DFT results

| crystal | space group | system | functional | remark | result |
|---|---|---|---|---|---|
| Sc4GaC2Bi | #187 | - | WC | - | density of states within about 0.4 eV of the Fermi level 0.422 states/eV per atom |
| Ba4C4BrCl | #5 | - | vdW-DF-cx | doubtful: the average over energy may be far from the value at the Fermi level itself, and can even change the other way | density of states within about 0.4 eV of the Fermi level 0.355 states/eV per atom |
| MgVRuCo | F-43m | - | r²SCAN+rVV10 | doubtful: the average over energy may be far from the value at the Fermi level itself, and can even change the other way | density of states within about 0.4 eV of the Fermi level 0.430 states/eV per atom |
| Ta5Mo3 | Pmm2 | - | MS-PBEl | - | density of states within about 0.4 eV of the Fermi level 0.873 states/eV per atom |
| LaIrPdAs2 | P4/nmm | Sr substituting for La, 1 in 8 | HSE06 hybrid DFT | - | density of states within about 0.4 eV of the Fermi level 0.329 states/eV per atom |
| Ag3As2O8 | #2 | neutral Vac_{O} defect (site 1 of 4), 26-atom simulation cell | OFR2 | - | density of states within about 0.4 eV of the Fermi level 0.339 states/eV per atom |
| D022 VAl3 | - | Sr_{V} defect, sublattice concentration 1/9 | r2SCAN meta-GGA | - | density of states within about 0.4 eV of the Fermi level 0.292 states/eV per atom |
| Ga6N3P2As | #6 | neutral Vac_{Ga} defect (site 4 of 6), 24-atom simulation cell | r²SCAN+D3(BJ) | - | density of states within about 0.4 eV of the Fermi level 0.142 states/eV per atom |
| Au2Ag | #63 | neutral Vac_{Ag} defect, 36-atom simulation cell | HSE12 | - | density of states within about 0.4 eV of the Fermi level 0.217 states/eV per atom |
| cubic perovskite SrFeO3 | Pm-3m | B substituting for O, 1 in 24 | r2SCAN meta-GGA | - | density of states within about 0.4 eV of the Fermi level 0.148 states/eV per atom; spin polarisation near the Fermi level -3.44 %; net spin moment of the cell 36.75 μB; largest spin moment on one atom 3.858 μB |
| Zr2Ti3Ir | #166 | vanadium dopant on a Ti site, sublattice concentration 1/12 | r2SCAN meta-GGA | - | density of states within about 0.4 eV of the Fermi level 1.100 states/eV per atom |
| Sr2Pd3 | #15 | - | rev-vdW-DF2 | - | density of states within about 0.4 eV of the Fermi level 0.342 states/eV per atom |
| AlB2-type CrB2 | #191 | Sb_{Cr} defect, sublattice concentration 1/8 | r²SCAN+rVV10 | - | density of states within about 0.4 eV of the Fermi level 0.341 states/eV per atom; spin polarisation near the Fermi level 49.18 %; net spin moment of the cell 15.8 μB; largest spin moment on one atom 2.664 μB |
| Y6ZnTe3S2 | #12 | neutral Te_{Y} defect (site 2 of 2), 36-atom simulation cell | r2SCAN meta-GGA | - | density of states within about 0.4 eV of the Fermi level 0.367 states/eV per atom |
| MgLa3O | #221 | neutral Vac_{O} defect, 40-atom simulation cell | HSE06 hybrid DFT | - | density of states within about 0.4 eV of the Fermi level 0.760 states/eV per atom |
| ordered Sr0.5Ca0.5N2 | #5 | - | r²SCAN-L | - | density of states within about 0.4 eV of the Fermi level 0.467 states/eV per atom |